{"compound": "TaCo₂Al", "space_group": "P4/mmm, No. 123", "system": "Cu-for-Co substitution (Cu_Co), 25% Cu substitution", "method": "PBE", "density of states within about 0.4 eV of the Fermi level [states/eV per atom]": 0.721}
{"compound": "NbWTe₄", "space_group": "P6̄m2, No. 187", "method": "SCAN", "remark": "doubtful", "density of states within about 0.4 eV of the Fermi level [states/eV per atom]": 0.439}
{"compound": "TiTaSi4", "space_group": "F222", "method": "PBEsol", "density of states within about 0.4 eV of the Fermi level [states/eV per atom]": 0.282}
{"compound": "NbWCN", "space_group": "P3m1, No. 156", "system": "Mo-for-W substitution (Mo_W), 1 out of 9", "method": "r2SCAN", "density of states within about 0.4 eV of the Fermi level [states/eV per atom]": 0.250}
{"compound": "Ga₆N₃P₂As", "space_group": "P1, No. 1", "system": "neutral vacant Ga site (Va_Ga) (site 5 of 6), periodic cell with 24 atoms", "method": "PBEsol", "density of states within about 0.4 eV of the Fermi level [states/eV per atom]": 0.131}
{"compound": "Ni2In3", "space_group": "P-3m1", "system": "neutral Ni vacancy, 30-atom cell", "method": "PBEsol", "density of states within about 0.4 eV of the Fermi level [states/eV per atom]": 0.364}
{"compound": "L12 Au₃Cu", "method": "PBEsol", "density of states within about 0.4 eV of the Fermi level [states/eV per atom]": 0.294}
{"compound": "YCI", "system": "N-for-C substitution (N_C) in a sheet, 25% N substitution", "method": "PBEsol", "density of states within about 0.4 eV of the Fermi level [states/eV per atom]": 0.182}